Simulation summary

GePdS₃ (Cmc2₁), two-dimensional crystal, 1-layer by PBEsol+DMFT -> largest screened d-shell local moment in the paramagnetic phase 0.000 μ_B, largest instantaneous d-shell magnetic moment 0.837 μ_B
Co3Si (Pmmn), (100) surface, 7.9 Å film by PBEsol+DMFT -> largest screened d-shell local moment in the paramagnetic phase 0.659 μ_B, largest instantaneous d-shell magnetic moment 1.552 μ_B, effective mass enhancement 1.996
Pd₃TiZn₂ (101) surface (P4/mmm), film thickness 11.0 Å by PBEsol+DMFT -> largest screened d-shell local moment in the paramagnetic phase 0.559 μ_B, largest instantaneous d-shell magnetic moment 1.720 μ_B, effective mass enhancement 1.316
B₂CoIr₅Mg₂ (P4/mbm) by PBEsol+DMFT -> largest screened d-shell local moment in the paramagnetic phase 1.728 μ_B, largest instantaneous d-shell magnetic moment 1.993 μ_B